Calculated properties

[r²SCAN+rVV10] non-crystalline HfO2–TiO2–Al2O3 (69.2 mol% HfO2, 22.7 mol% TiO2, 8.1 mol% Al2O3) (remark: a learned potential made the glass): density = 7.560 g/cm³, Young's modulus = 146.888 GPa, mean coordination of the cations = 5.913, mean bond length = 2.035 Å, formation energy = -3.567 eV/atom
[r²SCAN+rVV10] non-crystalline ZrO2–Ta2O5 (86.4 mol% ZrO2, 13.6 mol% Ta2O5) (remark: a learned potential made the glass): density = 6.203 g/cm³, Young's modulus = 122.856 GPa, mean coordination of the cations = 6.401, mean bond length = 2.100 Å, formation energy = -3.493 eV/atom
[r2SCAN] a-Mo52Al18W6B24 (at.%) (remark: a learned potential made the glass): density = 8.476 g/cm³, mean coordination = 11.903, mean bond length = 2.675 Å, formation energy = -0.037 eV/atom
[r²SCAN+rVV10] non-crystalline GeO2–TiO2 (56 mol% GeO2, 44 mol% TiO2) (remark: a learned potential made the glass): density = 3.82 g/cm³
[r²SCAN+rVV10] non-crystalline La2O3–HfO2–Al2O3 (35.1 mol% La2O3, 47.3 mol% HfO2, 17.6 mol% Al2O3) (remark: a learned potential made the glass): density = 6.59 g/cm³
[r²SCAN+rVV10] non-crystalline Ge8As15Te9S68 (at.%) (remark: a learned potential made the glass): density = 3.049 g/cm³, Young's modulus = 13.060 GPa, mean coordination = 2.317, mean bond length = 2.261 Å, formation energy = -0.048 eV/atom
[r²SCAN+rVV10] Si₀.₆₆Al₀.₃₄O₁.₅₄₄N₀.₁₉₁ glass (remark: a learned potential made the glass): density = 2.56 g/cm³
[r²SCAN+rVV10] non-crystalline La2O3–SiO2–Al2O3 (42.1 mol% La2O3, 41.3 mol% SiO2, 16.7 mol% Al2O3) (remark: a learned potential made the glass): density = 4.903 g/cm³, Young's modulus = 83.106 GPa, mean coordination of the cations = 5.705, mean bond length = 2.238 Å, formation energy = -3.487 eV/atom
[r²SCAN+rVV10] amorphous Al77B18Si5 oxide (remark: a learned potential made the glass): density = 2.988 g/cm³, Young's modulus = 139.213 GPa, mean coordination of the cations = 4.338, mean bond length = 1.749 Å, formation energy = -3.069 eV/atom
[r²SCAN+rVV10] amorphous Sn65Ga23Al12 oxide (remark: a learned potential made the glass): density = 5.980 g/cm³, Young's modulus = 134.689 GPa, mean coordination of the cations = 5.502, mean bond length = 2.011 Å, formation energy = -1.933 eV/atom
[r²SCAN+rVV10] non-crystalline As22Sb39Te39 (at.%) (remark: a learned potential made the glass): density = 5.791 g/cm³, Young's modulus = 23.833 GPa, mean coordination = 2.767, mean bond length = 2.800 Å, formation energy = 0.058 eV/atom
[r²SCAN+rVV10] non-crystalline ZnO–GeO2–SiO2 (76 mol% ZnO, 15 mol% GeO2, 9 mol% SiO2) (remark: a learned potential made the glass): density = 5.051 g/cm³, Young's modulus = 84.357 GPa, mean coordination of the cations = 4.181, mean bond length = 1.919 Å, formation energy = -1.784 eV/atom
[r²SCAN+rVV10] non-crystalline Nb2O5–La2O3–HfO2 (29.1 mol% Nb2O5, 28.3 mol% La2O3, 42.5 mol% HfO2) (remark: a learned potential made the glass): density = 6.46 g/cm³
[r2SCAN] amorphous Fe70B30 (remark: a learned potential made the glass): density = 7.15 g/cm³
[r²SCAN+rVV10] non-crystalline HfO2–SiO2–Sc2O3 (60.5 mol% HfO2, 31.4 mol% SiO2, 8.1 mol% Sc2O3) (remark: a learned potential made the glass): density = 6.50 g/cm³
[a learned potential] non-crystalline SiO2–MgO–Ta2O5–La2O3 (47.6 mol% SiO2, 46.6 mol% MgO, 3.2 mol% Ta2O5, 2.6 mol% La2O3): density = 3.304 g/cm³, number density = 77.084 atoms/nm³, mean coordination of the cations = 4.625
[r²SCAN+rVV10] non-crystalline O60Li20Ta20 (remark: a learned potential made the glass): density = 6.44 g/cm³
[r²SCAN+rVV10] non-crystalline Ta2O5–La2O3 (84 mol% Ta2O5, 16 mol% La2O3) (remark: a learned potential made the glass): density = 7.38 g/cm³
[r²SCAN+rVV10] non-crystalline Ta2O5–TiO2–Bi2O3 (39.7 mol% Ta2O5, 52.9 mol% TiO2, 7.4 mol% Bi2O3) (remark: a learned potential made the glass): density = 6.81 g/cm³
[r²SCAN+rVV10] non-crystalline HfO2–SiO2–ZrO2 (47 mol% HfO2, 31 mol% SiO2, 22 mol% ZrO2) (remark: a learned potential made the glass): density = 6.32 g/cm³
[r²SCAN+rVV10] non-crystalline HfO2-ZrO2 (molar ratio 84:16) (remark: a learned potential made the glass): density = 8.853 g/cm³, Young's modulus = 149.079 GPa, mean coordination of the cations = 6.520, mean bond length = 2.111 Å, formation energy = -3.713 eV/atom
[r²SCAN+rVV10] non-crystalline Al2O3–BaO–SiO2–CaO (31.6 mol% Al2O3, 31.6 mol% BaO, 22.4 mol% SiO2, 14.5 mol% CaO) (remark: a learned potential made the glass): density = 3.612 g/cm³, Young's modulus = 73.064 GPa, mean coordination of the cations = 5.068, mean bond length = 2.189 Å, formation energy = -3.243 eV/atom
[r2SCAN] a-Fe71Co19B10 (at.%) (remark: a learned potential made the glass): density = 7.717 g/cm³, mean coordination = 12.425, mean bond length = 2.514 Å, formation energy = 0.060 eV/atom
[r²SCAN+rVV10] non-crystalline Si0.78Al0.22O0.45N0.96 (remark: a learned potential made the glass): density = 2.93 g/cm³